r2SCAN predicts that carbon replacing oxygen (4-fold site) in CaIrO3-type magnesium metagermanate (1 of 30 replaced) has a total magnetization of the cell of 2 Bohr magnetons.
r2SCAN predicts that nickel replacing lithium in ferroelectric lithium niobate (1 of 8 replaced) has a total magnetization of the cell of 1 Bohr magnetons and a largest local spin magnetic moment μ_spin of 1.524 Bohr magnetons.
r2SCAN predicts that titanium replacing vanadium in CoVO4 (C2/m) (1 of 6 replaced) has a total magnetization of the cell of 1 Bohr magnetons and a largest local spin magnetic moment μ_spin of 0.706 Bohr magnetons.
optB86b-vdW+U gives niobium replacing silicon in CdI2-type silicon disulfide (1 of 9 replaced) (remark: doubtful: the moment doesn't fit the electron count, so bands are partly filled on this k-mesh) a total magnetization of the cell of 0.799 Bohr magnetons and a largest local spin magnetic moment μ_spin of 0.379 Bohr magnetons.